DFT results

formula & symmetry & system & theory & remark & lowest plasmon energy for the electric field along the most conductive direction or averaged over directions [eV] \\
\hline
Nb2Ni5 & Ibam, #72 & - & r2SCAN, for the best-conducting or the mean polarisation & above a zero of ε1 at 0.66 eV that is too damped to count & 15.83 \\
Ca5Al2Bi6 & Pbam & - & r2SCAN, for the best-conducting or the mean polarisation & above a zero of ε1 at 0.72 eV that is too damped to count & 11.74 \\
Ca3RhC4 & C2/m, #12 & wavelength: 1240, thickness: 10 & r2SCAN, for the best-conducting or the mean polarisation & above a zero of ε1 at 0.99 eV that is too damped to count & 11.29 \\
Ni5Si & Cmmm, #65 & - & r2SCAN, for the best-conducting or the mean polarisation & above a zero of ε1 at 4.23 eV that is too damped to count & 18.87 \\
Ti3AlN & Pm-3m, #221 & - & r2SCAN, for the best-conducting or the mean polarisation & above a zero of ε1 at 0.97 eV that is too damped to count & 14.42 \\
ZnAl5 & P-3m1, #164 & - & r2SCAN, for the best-conducting or the mean polarisation & - & 15.55 \\
Ta5W & C2/m, #12 & - & r2SCAN+rVV10, for the best-conducting or the mean polarisation & above a zero of ε1 at 2.05 eV that is too damped to count & 22.95 \\
NdNiGe2 & Cmcm, #63 & - & r2SCAN, for the best-conducting or the mean polarisation & above a zero of ε1 at 1.96 eV that is too damped to count & 15.82 \\
Sc5Sb4S & I4/mmm & - & r2SCAN, for the best-conducting or the mean polarisation & above a zero of ε1 at 0.67 eV that is too damped to count & 16.09 \\
full-Heusler Co2FeAl & - & - & r2SCAN, for the best-conducting or the mean polarisation & - & 1.15 \\
Hf4NbN4 & I4/m, #87 & - & r2SCAN, for the best-conducting or the mean polarisation & above a zero of ε1 at 0.62 eV that is too damped to count & 19.43 \\
Ho5Tl2Sb2 & Cmce, #64 & - & r2SCAN, for the best-conducting or the mean polarisation & above a zero of ε1 at 0.46 eV that is too damped to count & 13.70 \\
Na2Sr2Ag15 & R-3m, #166 & - & r2SCAN, for the best-conducting or the mean polarisation & above a zero of ε1 at 3.97 eV that is too damped to count & 7.78 \\
In2Sn & C2/m, #12 & - & r2SCAN, for the best-conducting or the mean polarisation & - & 11.68 \\
PrMgSn & I4/mmm, #139 & - & r2SCAN, for the best-conducting or the mean polarisation & above a zero of ε1 at 1.16 eV that is too damped to count & 12.89 \\
Sc3SiN2 & P6_3/mmc, #194 & - & r2SCAN, for the best-conducting or the mean polarisation & above a zero of ε1 at 3.24 eV that is too damped to count & 13.95 \\
CrB-type ZrAl & - & - & r2SCAN, for the best-conducting or the mean polarisation & above a zero of ε1 at 2.79 eV that is too damped to count & 16.23 \\
Pa3Ru7P4 & C2/m, #12 & - & r2SCAN, for the best-conducting or the mean polarisation & above a zero of ε1 at 0.33 eV that is too damped to count & 18.95 \\
Mo3S4 & R-3 & - & r2SCAN, for the best-conducting or the mean polarisation & above a zero of ε1 at 0.59 eV that is too damped to count & 22.35 \\
Zr4Zn2O & C2/m, #12 & - & r2SCAN, for the best-conducting or the mean polarisation & above a zero of ε1 at 1.13 eV that is too damped to count & 15.75 \\
Ti4GeC3 MAX phase & - & - & r2SCAN, for the best-conducting or the mean polarisation & above a zero of ε1 at 0.63 eV that is too damped to count & 12.57 \\
Ti2Ni2Sn & P42/mnm & - & r2SCAN+rVV10, for the best-conducting or the mean polarisation & above a zero of ε1 at 0.24 eV that is too damped to count & 16.36 \\
YS & Pm-3m & - & r2SCAN, for the best-conducting or the mean polarisation & above a zero of ε1 at 1.85 eV that is too damped to count & 18.00 \\
ZrTi3N & Cmcm, #63 & - & r2SCAN, for the best-conducting or the mean polarisation & above a zero of ε1 at 1.29 eV that is too damped to count & 13.47 \\